According to r2SCAN, for the best-conducting or the mean polarisation, Y2Os3Be in P63/mmc has an energy of the lowest plasmon for the best-conducting or the mean polarisation of 17.22 eV. At the r²SCAN level, AuCu3-type LaTl3 shows a phonon-limited resistivity at 300 K of 22.6 μΩ cm. At the r²SCAN level, rhombohedral V3Co3Ni17P6 in R3m shows a largest atomic moment of 1.88 μB, a magnetisation of 0.20 T and a size of the spin polarisation at Fermi level of 34 %. At the r2SCAN+rVV10, for the best-conducting or the mean polarisation level, Li3H2 in P-3m1 shows a photon energy at which transitions between bands give an ε2 of 1 for the best-conducting or the mean polarisation of 2.65 eV and an energy of the lowest plasmon for the best-conducting or the mean polarisation of 2.09 eV. At the r2SCAN+rVV10 level, cubic YbCl2 in Fm-3m shows a calculated band gap of 0.85 eV. At the r²SCAN level, orthorhombic LiLuNi2B8 in Amm2 shows a volume of 8.8 Å³/atom. At the GGA-PBEsol level, cubic YMgCdIn in F-43m shows a net moment of 0.00 μB/atom. According to PBE0, monoclinic LuGeF7 in P21/c has an energy of formation of -3.33 eV/atom. According to r²SCAN, hexagonal MgZnGa in P63mc has a density of 5.03 g/cm³, an energy above competing phases of 39 meV/atom, a cohesive energy of 2.13 eV/atom and a states at Fermi level of 0.32 per eV per atom. At the r2SCAN+rVV10 level, orthorhombic SeBr2 in Fdd2 shows a calculated band gap of 0.89 eV. According to GGA-PBEsol, tetragonal CsTi2Sb2H in P4/mmm has a volume of 24.0 Å³/atom. At the r²SCAN level, tetragonal AlPS4 in P-42c shows a net moment of 0.00 μB/atom. At the r²SCAN level, tetragonal LaRuGeH in P4/nmm shows a net moment of 0.00 μB/atom. According to r²SCAN, orthorhombic TiNiB in Cmcm has a lowest plasma frequency of any direction of 1.59 eV, a highest plasma frequency of any direction of 5.22 eV, a root-mean-square Fermi velocity of 3.68 10⁵ m/s, a resistivity times mean free path of 10.5 10⁻¹⁶ Ω m², a resistivity times mean free path, along the best axis of 7.3 10⁻¹⁶ Ω m² and a resistivity times mean free path, along the worst axis of 48.3 10⁻¹⁶ Ω m². According to r²SCAN, tetragonal NaICl4 in P4/mcc has an energy of formation of -0.82 eV/atom. At the r2SCAN+rVV10 level, β-SnS shows a lowest optical vibration at Γ of -94 cm⁻¹ and a highest vibration at Γ, with the longitudinal shift of 295 cm⁻¹.